{"formula": "TiTa3Nb2C3", "sg": "Cm", "xc": "PET-OMat-S (machine-learned potential)", "isotropic shear modulus μ (Hill approximation) [GPa]": 97.27, "E_VRH [GPa]": 253.2, "Voigt-Reuss-Hill Poisson ratio ν_VRH": 0.301, "isotropic aggregate V_P [km/s]": 5.638, "transverse sound velocity v_t of the polycrystalline aggregate [km/s]": 3.006, "elastic Debye temperature θ_D [K]": 415.6}
{"formula": "Hf2TiMoSi4", "sg": "Pm", "case": "+2% isotropic strain within the (001) plane", "xc": "SevenNet-l3i5 (machine-learned potential)", "cell volume per atom [Å³/atom]": 16.1}